At the r²SCAN level, Ni2 Pd1 Sc4 Zn1 (R-3m) shows a states at the Fermi level of 0.74 per eV per atom.

At the r²SCAN level, Al1 Pd4 Sc3 (I4/mmm) (remark: metallic, and in good metals electrons carry most of the heat) shows a bulk over shear modulus of 3.70, a longitudinal sound speed of 4.95 km/s, a transverse sound speed of 2.21 km/s, a mean sound speed of 2.49 km/s, a Debye temperature of 289 K and a minimum lattice thermal conductivity of 0.79 W/(m K).

According to r²SCAN, Sr2MgNi3As4 (P-4m2) has a plasma frequency of 3.32 eV, a rms Fermi velocity of 4.48 ×10⁵ m/s, a resistivity times mean free path of 20.8 ×10⁻¹⁶ Ω m², a lowest plasma frequency of 2.18 eV, a highest plasma frequency of 3.77 eV and a resistivity times mean free path along best axis of 16.3 ×10⁻¹⁶ Ω m².

According to r²SCAN+rVV10, F5 Hg2 Tc1 (C2/m) has a states at the Fermi level of 0.11 per eV per atom.

At the r²SCAN+U level, CuCm2(SO4)2(TeO3)2 (P-1) shows a nearest neighbours (S–O) of 1.46 Å, a nearest neighbours (Te–O) of 1.89 Å, a nearest neighbours (Cu–O) of 1.94 Å and a nearest neighbours (Cm–O) of 2.36 Å.

According to r²SCAN, Ag1 Cr4 O14 Tl3 (C2/c) has a nearest neighbours (Cr–O) of 1.60 Å, a nearest neighbours (Ag–O) of 2.25 Å and a nearest neighbours (Tl–O) of 2.66 Å.

At the r²SCAN level, Mo3 Ni1 Ti4 (Pmmm) shows a states at the Fermi level of 1.09 per eV per atom.

At the r²SCAN+rVV10 level, Na3 Po1 S2 (Ibam) shows a states at the Fermi level of 0.38 per eV per atom.

According to r²SCAN, FeNi4 (Immm) has a permittivity at 633 nm (ε1) of -9.7 and a permittivity at 633 nm (ε2) of 26.

At the r²SCAN level, Ba1 Ga1 Ge1 Pt2 (I4mm) shows an electrons per atom (filled shells, Ba 5p) of 6.0, a band centre from the Fermi level (filled shells, Ba 5p) of -13.65 eV, an electrons per atom (filled shells, Pt 5d) of 9.1, a band centre from the Fermi level (filled shells, Pt 5d) of -3.55 eV, an electrons per atom (filled shells, Ga 4s) of 1.4 and a band centre from the Fermi level (filled shells, Ga 4s) of -6.53 eV.

At the r²SCAN level, Al9 Ni4 Y11 (Cmmm) shows an elastic constant (C11) of 139 GPa, an elastic constant (C12) of 38.7 GPa, an elastic constant (C13) of 49.7 GPa, an elastic constant (C22) of 132 GPa, an elastic constant (C23) of 55.1 GPa and an elastic constant (C33) of 106 GPa.

According to r²SCAN, Ag6 Ca1 Ga2 (P4/mmm) has an electrons per atom (filled shells, Ag 4d) of 9.8, a band centre from the Fermi level (filled shells, Ag 4d) of -4.93 eV, an electrons per atom (filled shells, Ga 4s) of 1.4, a band centre from the Fermi level (filled shells, Ga 4s) of -6.81 eV, an electrons per atom (filled shells, Ga 4p) of 2.8 and a band centre from the Fermi level (filled shells, Ga 4p) of -2.72 eV.

At the r²SCAN+rVV10 level, Al1 Li1 Po2 (I-42d) shows a distance to the next valence band of 0.13 eV.

At the r²SCAN+U level, Cs3 O6 Pu1 Tl2 (C2/m) shows a sizes of spin moments (with spin-orbit coupling, Pu) of 1.13 μB.

At the r²SCAN+U level, Co2 O4 Sr1 (Pmmn) shows a mean electron mass of 1.30 m_e.

According to r²SCAN+U, F6 Mg1 O2 V2 (C2) has an electrons per atom (filled shells, V 3d) of 2.9, a band centre from the valence band top (filled shells, V 3d) of -3.45 eV, an electrons per atom (filled shells, O 2p) of 4.6, a band centre from the valence band top (filled shells, O 2p) of -3.61 eV, an electrons per atom (filled shells, F 2p) of 5.7 and a band centre from the valence band top (filled shells, F 2p) of -4.40 eV.

According to r²SCAN+U+rVV10, Cl6 Mn1 Ra2 (P2<sub>1</sub>/c) has an electron density of states mass of 3.0 m_e, an effective density of conduction states at 300 K of 1.3e+20 per cm³, a distance to the next conduction band of its spin of 0.14 eV, a hole density of states mass of 22 m_e, an effective density of valence states at 300 K of 2.7e+21 per cm³ and a distance to the next valence band of its spin of 0.17 eV.

At the r²SCAN level, Ag1 B1 Rh2 (P-3m1) shows a mean Bader charge (Rh) of -0.14 e, a mean Bader charge (Ag) of 0.03 e and a mean Bader charge (B) of 0.26 e.

At the r²SCAN level, Ba2Np2O7 (Imma) shows a mean electron mass of 3.50 m_e.

At the r²SCAN+rVV10 level, ordered Hg<sub>0.5</sub>Cd<sub>0.5</sub>Cl<sub>2</sub> (C2/m) shows an energy above hull of 16 meV/atom, a cohesive energy of 2.34 eV/atom, a density of 5.03 g/cm³ and a formation energy with spin-orbit coupling of -1.113 eV/atom.

At the r²SCAN level, Mg3Pt2Sn (Pmc21) shows a reflectance (450 nm) of 59 %, a reflectance (550 nm) of 69 %, a reflectance (633 nm) of 74 % and a reflectance (650 nm) of 74 %.

According to r²SCAN, Ir2 Ni3 Rh4 (C2/m) has an elastic constant (C46) of 4.6 GPa.

According to r²SCAN with spin–orbit coupling, Na2Sr2US6 (C2/m) has a valence spin splitting of 0.00 meV, a valence spin splitting coefficient α of 0.00 eV Å, a conduction spin splitting of 0.00 meV and a conduction spin splitting coefficient α of 0.00 eV Å.

At the r²SCAN+rVV10 level, Cl1 Hg1 In1 (I4/mmm) shows a mean Bader basin volume (Hg) of 28.6 Å³, a mean Bader basin volume (In) of 24.9 Å³ and a mean Bader basin volume (Cl) of 28.8 Å³.

According to r²SCAN+rVV10, Ag1 Hg1 I1 (Pm) has a mean Bader charge (Ag) of 0.33 e, a mean Bader charge (Hg) of 0.01 e and a mean Bader charge (I) of -0.34 e.

At the r²SCAN level, the 119Sn Mössbauer spectrum of La1 Mg1 Sn1 (P4/nmm) shows an isomer shift against CaSnO3 or SnO2 (Sn) of 1.84 mm/s, a quadrupole splitting (Sn) of -0.67 mm/s, a field gradient Vzz (Sn) of 8.04 ×10²¹ V/m² and a field gradient's asymmetry (Sn) of 0.00.

At the r²SCAN level, SrYGa4 (I-4m2) shows a colour CIELAB (L*) of 71, a colour CIELAB (a*) of 2, a colour CIELAB (b*) of 0.00 and a colour CIELAB (C*) of 2.

At the r²SCAN+U level, Li2 Mn1 O8 P2 V1 (P2<sub>1</sub>/m) shows an energy above hull of 7 meV/atom and a density of 3.46 g/cm³.

At the r²SCAN+U level, Cl7 Rb3 U1 (Cm) shows a net moment of 0.2 μB/atom.

According to r²SCAN+rVV10 shifted to the HSE06 gap, Cl4 Cs1 Pu1 (P2<sub>1</sub>/c) has an onset of direct absorption at 1 per μm of 3.49 eV, a theoretical onset above band gap of 0.15 eV, an onset of direct absorption at 10 per μm of 6.05 eV, a direct absorption at 589 nm of 0.00 per μm and an efficiency of an ideal solar cell 0.5 μm thick by direct absorption of 1.3 %.

According to r²SCAN, Ga1 Ni3 Zr2 (P6<sub>3</sub>/mmc) has a unscreened plasma energy of free electrons of 3.04 eV, a least unscreened plasma energy over polarisations of 2.92 eV, a lowest plasmon of 7.78 eV, a plasmonic quality −ε1/ε2 at 633 nm of 0.13, a sunlight absorbed by an opaque piece of 37 % and a daylight through a 10 nm film of 18 %.

At the r²SCAN+U level, Cs2V4O9 (I-42d) shows a field gradient Vzz (Cs) of 1.96 ×10²¹ V/m², a field gradient's asymmetry (Cs) of 0.74, a quadrupole coupling size (Cs) of 0.162 MHz, a highest NQR line (Cs) of 0.033 MHz, a field gradient Vzz (V) of 7.25 ×10²¹ V/m² and a field gradient's asymmetry (V) of 0.12.